First-principles data

Compound  Space group  Method  Average volume per atom [Å^3/atom]
Co1 Cu1 W1  Imm2  r2SCAN  12